Computed values

When rock-salt PrN is calculated with r2SCAN + SOC (remark: The undoped crystal's own electrons and holes change the coefficient by 10 μV/K or more up to 10¹⁹ per cm³ at 300 K, up to 10²⁰ at 600 K and up to 10²⁰ at 900 K, and the second set's often at heavier doping and lower temperature too. Those values, of which some even have their sign reversed, hang on the gap, and on giving electrons and holes the same relaxation time. r2SCAN usually makes a gap too narrow. In the DFT code and without spin-orbit coupling, HSE06 gives these bands a gap of 0.54 eV), the Seebeck coefficient S (undoped, DOS scattering, 300 K) is -124 uV/K, the Seebeck coefficient S (undoped, DOS scattering, 600 K) is -96 uV/K and the Seebeck coefficient S (undoped, DOS scattering, 900 K) is -86 uV/K.

When L12 Pt₃Zr is calculated with r2SCAN + SOC (remark: The undoped crystal's own electrons and holes change the coefficient by 10 μV/K or more up to 10²⁰ per cm³ at 300 K, up to 10²⁰ at 600 K and up to 10²⁰ at 900 K, and the second set's often at heavier doping and lower temperature too. Those values, of which some even have their sign reversed, hang on the overlap, and on giving electrons and holes the same relaxation time. HSE06 gives these bands no gap), the Seebeck coefficient S (undoped, DOS scattering, 300 K) is 60 uV/K, the Seebeck coefficient S (undoped, DOS scattering, 600 K) is 80 uV/K and the Seebeck coefficient S (undoped, DOS scattering, 900 K) is 82 uV/K.

When ScSbSe₃ [P2₁/m, #11] is calculated with r2SCAN + SOC (remark: The undoped crystal's own electrons and holes change the coefficient by 10 μV/K or more up to 10¹⁸ per cm³ at 900 K, and the second set's often at heavier doping and lower temperature too. Those values hang on the gap, and on giving electrons and holes the same relaxation time. r2SCAN usually makes a gap too narrow. HSE06 gives these bands a gap of 1.08 eV), the Seebeck coefficient S (undoped, DOS scattering, 600 K) is 433 uV/K and the Seebeck coefficient S (undoped, DOS scattering, 900 K) is 298 uV/K.

We ran HSE06 + SOC on Bi₃AsSe₃ [P2₁/m, #11] and found that its Seebeck coefficient S (undoped, DOS scattering, 300 K) is -5 uV/K, its Seebeck coefficient S (undoped, DOS scattering, 600 K) is -10 uV/K and its Seebeck coefficient S (undoped, DOS scattering, 900 K) is -23 uV/K.

We ran HSE06 + SOC on chalcopyrite GaAgSe₂ [I4̄2d, #122] and found that its Seebeck coefficient S (undoped, DOS scattering, 900 K) is -787 uV/K.

We ran r2SCAN + SOC on Ag₂BO₂F [Cmcm, #63] and found that its Seebeck coefficient S (undoped, DOS scattering, 900 K) is -832 uV/K.

We ran r2SCAN + SOC on InHg₂AgSe₄ [Cm, #8] (remark: The undoped crystal's own electrons and holes change the coefficient by 10 μV/K or more up to 10¹⁹ per cm³ at 300 K, up to 10²⁰ at 600 K and up to 10²⁰ at 900 K, and the second set's often at heavier doping and lower temperature too. Those values, of which some even have their sign reversed, hang on the gap, and on giving electrons and holes the same relaxation time. r2SCAN usually makes a gap too narrow. HSE06 gives these bands a gap of 0.23 eV) and found that its Seebeck coefficient S (undoped, DOS scattering, 300 K) is -112 uV/K, its Seebeck coefficient S (undoped, DOS scattering, 600 K) is -77 uV/K and its Seebeck coefficient S (undoped, DOS scattering, 900 K) is -63 uV/K.

We ran r2SCAN + SOC on BiInTe [Pnma] (remark: The undoped crystal's own electrons and holes change the coefficient by 10 μV/K or more up to 10¹⁹ per cm³ at 600 K and up to 10²⁰ at 900 K, and the second set's often at heavier doping and lower temperature too. Those values, of which some even have their sign reversed, hang on the gap, and on giving electrons and holes the same relaxation time. r2SCAN usually makes a gap too narrow. HSE06 gives these bands a gap of 0.37 eV) and found that its Seebeck coefficient S (undoped, DOS scattering, 300 K) is -365 uV/K, its Seebeck coefficient S (undoped, DOS scattering, 600 K) is -208 uV/K and its Seebeck coefficient S (undoped, DOS scattering, 900 K) is -140 uV/K.

When Sn₂BaO₃ [Imma, #74] is calculated with HSE06 + SOC, the Seebeck coefficient S (undoped, DOS scattering, 600 K) is -246 uV/K and the Seebeck coefficient S (undoped, DOS scattering, 900 K) is -175 uV/K.

We ran r2SCAN + SOC on La₄N₂S₃ [C2/m, #12] and found that its Seebeck coefficient S (undoped, DOS scattering, 900 K) is -786 uV/K.

When In₂Ba₃P₄ [C2/c, #15] is calculated with HSE06 + SOC, the Seebeck coefficient S (undoped, DOS scattering, 900 K) is 647 uV/K.

When zinc-blende InN is calculated with r2SCAN + SOC (remark: The undoped crystal's own electrons and holes change the coefficient by 10 μV/K or more up to 10²⁰ per cm³ at 300 K, up to 10²⁰ at 600 K and up to 10²⁰ at 900 K, and the second set's often at heavier doping and lower temperature too. Those values, of which some even have their sign reversed, hang on the gap, and on giving electrons and holes the same relaxation time. r2SCAN can close a real gap. HSE06 gives these bands a gap of 0.48 eV), the Seebeck coefficient S (undoped, DOS scattering, 300 K) is -19 uV/K, the Seebeck coefficient S (undoped, DOS scattering, 600 K) is -17 uV/K and the Seebeck coefficient S (undoped, DOS scattering, 900 K) is -16 uV/K.